First-principles data

Compound & Space group & System & Method & Remark & Result \\
\hline
CdI2-type palladium ditelluride & - & - & HSE12 & - & density of states within about 0.4 eV of the Fermi energy 0.332 states/eV per atom \\
Sc5Co2Te & Fmmm & Bi substituting for Sc (4-fold site), 1 in 20 & vdW-DF3-opt2 & - & density of states within about 0.4 eV of the Fermi energy 0.993 states/eV per atom \\
Pt7Al & #225 & neutral Al vacancy (V_Al), 32-atom supercell & r2SCAN & - & average outward breathing displacement of the defect's nearest neighbours 0.000 Å; largest host-atom relaxation distance 0.004 Å \\
Cs4AgI3 & #65 & Zn substituting for Ag (Zn_Ag), 1 out of 4 & HSE06 & - & theoretical widest DOS gap near the Fermi level EF 1.723 eV; theoretical energy of the lowest unoccupied state relative to the highest occupied state 0.575 eV; cell spin magnetic moment 1 μB \\
Ir3InAl2 & #123 & Ag substituting for In (Ag_In), 1 out of 4 & r2SCAN & - & cell parameter a 2.993 Å; c 9.685 Å; ⟨d⟩ from the doped site to its 14 NNs 2.952 Å; ΔV/V (per-atom volumes) -0.675 % \\
LaCoAl & #12 & (010)-oriented surface, film thickness 8.9 Å & WC & doubtful: it includes the strain energy of another functional's geometry & surface energy 1.57 J/m2 \\
Ca3AuIn3Ge2 & #189 & - & PBEsol & - & volume per atom 22.9 Å3/atom \\
MgCdZn6Se8 & P-4m2 & neutral Zn vacancy (site 1 of 2), 32-atom cell & r2SCAN & doubtful: the moment doesn't fit the electron count, so bands are partly filled on this k-mesh & cell spin magnetic moment 0.890 μB; maximum spin magnetic moment on a single atom 0.157 μB \\
Y2Sc3 & #139 & - & r2SCAN & - & theoretical Eg 0.00 eV \\
In2Al3PAs4 & #8 & (010)-oriented surface, film thickness 8.2 Å & r2SCAN & - & ionization potential 5.54 eV \\
Ba2SrInO & #123 & neutral In vacancy (V_In), 40-atom supercell & r²SCAN+SOC & - & density of states within about 0.4 eV of the Fermi energy 0.545 states/eV per atom \\
Mg8RhAu3 & C2/m & - & r2SCAN & - & density of states within about 0.4 eV of the Fermi energy 0.306 states/eV per atom; E_mix (ref. Mg2Rh and Mg2Au, both I4/mmm) 9.822 meV/atom \\
SnGe2 & #8 & Sb substituting for Sn (Sb_Sn) (next to 1 Ge and 3 Sn), 1 out of 12 & vdW-DF2 & - & density of states within about 0.4 eV of the Fermi energy 0.193 states/eV per atom \\
MnPd14Ag & #123 & neutral Pd vacancy (V_Pd) (site 3 of 5), 32-atom supercell, elemental reference states & MS-PBEl & doubtful: it includes the strain energy of another functional's geometry & formation enthalpy 1.59 eV \\
K2PdS2 & Immm & (100) surface, 7.2 Å film & HSE06 & - & ionization potential 3.19 eV \\
Li5Tl2 & #166 & Cd substituting for Tl (Cd_Tl), 1 out of 8 & WC & - & density of states within about 0.4 eV of the Fermi energy 0.355 states/eV per atom \\
Y4Si3 & #220 & neutral Y vacancy (V_Y), 28-atom cell, Si-rich growth conditions & SevenNet-0 (machine-learned potential) & - & formation enthalpy 1.62 eV \\
Mg2Cd3S5 & R3m & Ag substituting for Mg (site 1 of 2), 1 in 8 & PBEsol & doubtful: the moment doesn't fit the electron count, so bands are partly filled on this k-mesh & cell spin magnetic moment 0.555 μB; maximum spin magnetic moment on a single atom 0.107 μB \\
ZrPd2Al5 & #139 & (100)-oriented surface, film thickness 6.1 Å & BEEF-vdW & doubtful & density of states within about 0.2 eV of the Fermi energy 0.521 states/eV per atom \\
MnCo3Ga2 & #65 & - & SevenNet-0 (machine-learned potential) & - & formation energy -0.23 eV atom⁻¹ \\
CaCu2In & #51 & - & PBEsol & - & elastic Debye temperature θD 283.7 K \\
CdIn4Sn4 & #8 & - & OFR2 & - & volume per atom 25.6 Å3/atom \\
Mg3Zn3S4Se2 & #8 & neutral S vacancy (V_S) (site 2 of 4), 36-atom supercell, elemental reference states & mBEEF & doubtful: it includes the strain energy of another functional's geometry & formation enthalpy 4.57 eV \\
CaMg2PAs & P3m1 & neutral Mg vacancy (next to 1 As and 3 P), 30-atom cell, from the pure elements & r2SCAN & - & formation enthalpy 3.83 eV \\
Hf2TiS2Se4 & - & As substituting for S in a sheet, 1 in 6 & r²SCAN+rVV10+SOC & doubtful & WF 5.99 eV \\
RuPt2 & I4/mmm & (001) surface, 5.8 Å film & r2SCAN & - & mean nearest-neighbor separation 2.662 Å; slab thickness between the outermost nuclei 3.655 Å; shortest nearest-neighbor distance 2.662 Å \\
Pd5SnGe & #123 & Cd substituting for Sn (Cd_Sn), 1 out of 4 & PBEsol & - & ΔE_sub 0.92 eV \\
CsCl-type VRu & - & (110)-oriented surface, film thickness 12.6 Å & HSE12s & doubtful: it includes the strain energy of another functional's geometry & surface energy 2.44 J/m2 \\
wurtz-stannite MgCu2SiS4 & - & Nb substituting for Cu (Nb_Cu), 1 out of 8 & r2SCAN & - & cell spin magnetic moment 4 μB; maximum spin magnetic moment on a single atom 1.945 μB \\
ZrNb5Ir2 & #115 & - & PBEsol & - & theoretical Eg 0.00 eV \\
PtPd & P-6m2 & (11-20) surface, 9.5 Å film & EAM (force field) & - & surface energy 2.20 J/m2 \\
Sc2InAlN4 & #123 & - & r2SCAN & - & hole eff. mass (directional harmonic avg.) 0.340 m0 \\